Computed values

MgHfZn [P4/nmm], (100) surface, 4.8 Å film / rev-vdW-DF2 (remark: doubtful: it includes the strain energy of another functional's geometry) / surface energy 1.45 J/m^2
BiIn₂GaS₆(010) surface [P2₁/m, no. 11], t_film = 3.8 Å / HISS+SOC (remark: doubtful: it includes the strain energy of another functional's geometry) / surface energy 0.14 J/m^2
Zn₃SSeTe(100) surface [Imm2, no. 44], t_film = 6.0 Å / PBEsol / surface energy 0.41 J/m^2
Pt₄In(100) surface [I4/m, no. 87], t_film = 12.5 Å / r2SCAN / surface energy 1.66 J/m^2